Computed values

- 2H-plumbous iodide (space group P-3m1, #164), +3% (0001) biaxial strain: GW (G₀W₀@PBE) computed band gap 2.97 eV [experimental value: unstrained PbI2 (hexagonal, P-3m1): band gap 2.57 eV]
- HfGeO4 (space group I-4m2): AM05 C33 263.4 GPa, C44 45.81 GPa, VRH Poisson's ratio 0.354, polycrystalline longitudinal elastic wave velocity v_l 6.197 km s⁻¹, transverse elastic wave velocity in the polycrystal 2.947 km s⁻¹, θ_D from elastic constants 426.9 K